* TiTa4Mn5(110) surface in P4/mmm, 4.3 Å film: r2SCAN (remark: doubtful) electron work function 4.53 eV